A surface Ru atom (bonded to 9 Ru, and to N of the adsorbate; 1.1 Å below the adsorbate-free surface's top heavy atom) beside intact adsorbed pyridine on Ru(0001) with one hcp-bound O atom per four top-layer Ru atoms (2×2 periodicity) (coverage 0.99 per nm²) was studied in RPBE ΔSCF on r2SCAN+rVV10 geometries (remark: its lab check passed, but had no case like this), where its Ru 3d5/2 core-level binding energy (CLBE, Fermi-level reference, aligned to one measured peak) equals 279.71 eV and its Ru 3d5/2 CLS relative to the substrate component equals -0.29 eV.

A surface Ru atom (bonded to 6 Al and 4 Ru, and to C of the adsorbate; 0.1 Å above the adsorbate-free surface's top heavy atom; one of 2 alike) beside reacted ZnMe2 (split into CH3Zn (on Ru) and CH3 (on Al and Ru)) on bare RuAl(110) (coverage 1.00 per nm²) was studied in r2SCAN ΔSCF on r2SCAN+rVV10 geometries (remark: its lab check passed, but had no case like this; its calibration, in a metal, may not carry over; other products may be lower), where its Ru 3d5/2 core-level binding energy (CLBE, Fermi-level reference, aligned to one measured peak) equals 278.77 eV.